With rev-vdW-DF2, we obtain for the reaction H2* → 2 H* on Si-terminated tetragonal MoSi2(112) precovered with 16.9 F per nm² (1.24 nm² cell) (remark: this method missed its lab check on clean surfaces' barriers; the barrier may be too high, as the path starts above the reactants' lowest state; the surface itself rearranges; the layer rearranges into a higher form than its reference, and a lower one may exist; may include a further rebuilding of the surface; the saddle is mainly another motion than the bond's breaking) an energy of the transition state relative to the gas-phase reactant of 1.20 eV.

With optB88-vdW//rev-vdW-DF2, we obtain for MoO2Cl2* → MoOCl2* + O* on Mo(110) already carrying 5.3 × 10¹⁴ H adatoms/cm² (1.12 nm² surface supercell) (remark: the same calculation in rev-vdW-DF2 missed its lab check on clean surfaces' barriers) an energy of the transition state relative to the gas-phase reactant of -4.59 eV and an energy of the transition state less that on the clean surface, both relative to the gas of 0.12 eV.

Calculations on the reaction Rh(acac)3* → Rh(CH3C(O)CHC(CH2)O)(acac)2* + H* on Rh(111) precovered with 7.6 H per nm² (1.57 nm² cell, acac: acetylacetonate) with rev-vdW-DF2 (remark: this method missed its lab check on clean surfaces' barriers; any barrier to entering the layer is left out) yield an energy of the transition state relative to the gas-phase reactant of -1.64 eV.

With RPBE//rev-vdW-DF2, we obtain for the reaction Ru(acac)2(CO)2* → Ru(CH3C(O)CHC(CH2)O)(acac)(CO)2* + H* on Ru(0001) precovered with 15.7 Si per nm² (1.59 nm² cell, acac: acetylacetonate) (remark: the search may have missed a lower arrangement of the layer; the barrier may be too low, as DFT didn't follow the whole path) an energy of the transition state relative to the gas-phase reactant of 1.68 eV.

With r²SCAN+rVV10//rev-vdW-DF2, we obtain for the reaction AlH2(acac)* → AlH(acac)* + H* on Al-terminated θ-CuAl2(001) (acac: acetylacetonate) (remark: the same calculation in rev-vdW-DF2 missed its lab check) an energy of the transition state relative to the gas-phase reactant of -1.68 eV.

With rev-vdW-DF2, we obtain for the reaction CO2* → CO* + O* on Al-terminated RuAl(100) precovered with 16.7 O per nm² (1.07 nm² surface supercell) (remark: this method missed its lab check on clean surfaces' barriers; the layer has a lower arrangement that the search missed; the surface itself rearranges; the layer rearranges into a lower form than its reference; a reactant or product has no intact minimum) an energy of the transition state relative to the gas-phase reactant of -1.42 eV and an energy of the transition state less that on the clean surface, both relative to the gas of -0.71 eV.

Calculations on the reaction Al(C2H5)3* → Al(C2H5)2* + C2H5* on Al/Ni-terminated NiAl(110) precovered with 4.3 CO per nm² (0.94 nm² cell) with rev-vdW-DF2 (remark: this method missed its lab check on clean surfaces' barriers) yield an energy of the transition state relative to the gas-phase reactant of -1.02 eV and an energy of the transition state less that on the clean surface, both relative to the gas of -0.04 eV.

Calculations on SiCl2(ads) → SiCl(ads) + Cl(ads) on TiSi2(111) (C54 phase, Si termination, Si precoverage 17.6 nm⁻²) (1.36 nm² surface supercell) with RPBE//rev-vdW-DF2 (remark: the layer has a lower arrangement that the search missed; the surface itself rearranges; the layer rearranges into a lower form than its reference; the search may have missed a lower arrangement of the layer) yield an energy of the transition state relative to the gas-phase reactant of -1.32 eV and an energy of the transition state less that on the clean surface, both relative to the gas of -0.81 eV.

With r²SCAN+rVV10//rev-vdW-DF2, we obtain for the elementary step HCOOH* → HCO* + OH* on Ir(111) at an F precoverage of 11.6 nm⁻² (1.03 nm² surface supercell) (remark: the same calculation in rev-vdW-DF2 missed its lab check on clean surfaces' barriers; any barrier to entering the layer is left out) an energy of the transition state relative to the gas-phase reactant of -1.38 eV.

With RPBE//rev-vdW-DF2, we obtain for the surface reaction SiCl3N(C(CH3)(NCH(CH3)2))(CH(CH3)2)(ads) → SiCl2N(C(CH3)(NCH(CH3)2))(CH(CH3)2)(ads) + Cl(ads) on CoSi2(111) (Si termination) an energy of the transition state relative to the gas-phase reactant of 2.43 eV.

Calculations on the reaction Ti(CH3CH(CH3)O)4* → Ti(CH3CH(CH3)O)3(CH3C(CH3)O)* + H* on Al-terminated Al3Ti(110) precovered with 5.9 CH3 per nm² (1.87 nm² surface supercell) with optB88-vdW//rev-vdW-DF2 (remark: the same calculation in rev-vdW-DF2 missed its lab check on clean surfaces' barriers; the barrier may be too low, as DFT didn't follow the whole path) yield an energy of the transition state relative to the gas-phase reactant of 0.78 eV.

With RPBE//rev-vdW-DF2, we obtain for the surface reaction SiI3OCH(CH2N(CH3)2)(CH3)(ads) → dmap(ads) + SiI3(ads) on NiSi2(111) (Si termination) (dmap: 1-dimethylamino-2-propoxide) (remark: only an estimate, as no saddle converged) an energy of the transition state relative to the gas-phase reactant of 1.00 eV.

With RPBE//rev-vdW-DF2, we obtain for the reaction CH3CH(CH3)CH3* → CH3CH(CH2)CH3* + H* on Al/Co-terminated CoAl(110) an energy of the transition state relative to the gas-phase reactant of 1.10 eV.

With RPBE//rev-vdW-DF2, we obtain for the reaction SiH3OC(CH3)(CHC(CH3)(O))* → SiH2OC(CH3)(CHC(CH3)(O))* + H* on Pt(111) (remark: it probably has a faster way to split; the saddle is mainly another motion than the bond's breaking) an energy of the transition state relative to the gas-phase reactant of 0.75 eV.

With r²SCAN+rVV10//rev-vdW-DF2, we obtain for the surface reaction WO2Br2_ads → WO2Br_ads + Br_ads on single-crystal W(110) (remark: the same calculation in rev-vdW-DF2 missed its lab check) an energy of the transition state relative to the gas-phase reactant of -4.96 eV.

Calculations on the elementary step *SiCl3N(C(CH3)(NCH3))(CH3) → *SiCl2N(C(CH3)(NCH3))(CH3) + *Cl over IrSi(011) (Si-terminated, cell with b < a < c) with r²SCAN+rVV10//rev-vdW-DF2 (remark: the same calculation in rev-vdW-DF2 missed its lab check; DFT didn't follow the whole path) yield an energy of the transition state relative to the gas-phase reactant of -1.16 eV.